Computed values

derived from HSE06, and from the study of self-trapping (r²SCAN, with the carrier's self-interaction removed), with any spin-orbit correction predicts that K2 S2 Zn1 (Ibam, #72) has a calculated separation of the self-trapped hole level from the CBM (any SOC correction included in the gap) of 2.77 eV. DFT-HSE06 gives Al2 Cu1 Li1 S3 Se2 Zn1 (C2221, #20) an atomic volume of 20.5 Å³/atom. DFT-HSE06 gives TiGe2O6 (P42/mnm) a calculated smallest direct gap of 3.27 eV. DFT-r2SCAN gives Ni2 Pt1 Ru1 (P4/mmm, #123) a largest site-resolved magnetic moment of 1.91 Bohr magnetons, a net magnetization of 0.98 T, a magnitude of the spin polarisation P at the Fermi energy of 65 % and an energy by which FM order is favored over the best competing order of 51 meV per magnetic atom. r²SCAN+rVV10 gives NaPtGa2 (Pnma) a net magnetic moment μ of 0.00 μ_B/atom. r²SCAN+rVV10 predicts that Mo1 O10 Ti1 V2 (P4/n, #85) has an atomic volume of 12.4 Å³/atom. DFT-r2SCAN gives K1 O3 W1 (Pn-3, #201) a calculated Eg of 0.86 eV. DFT-r2SCAN predicts that Li1 N1 Pt2 Zr3 (Fd-3m, #227) has an atomic volume of 15.7 Å³/atom. DFT-r2SCAN predicts that As4 Cl1 Cs3 O12 Ta2 (P21/c, #14) has a net magnetic moment μ of 0.00 μ_B/atom. DFT-r2SCAN gives Mo3 Tc1 V4 (116) (I4/mmm, #139) a γ_surf of 3.20 J/m^2. DFT-r2SCAN predicts that Hg3MoTe2 (P-6m2) (remark: with spin-orbit coupling) has an energy relative to competing phases of 58 meV atom⁻¹. r²SCAN+rVV10 gives Li4Sr4Sb3As (Pm) an E_f of -1.15 eV atom⁻¹.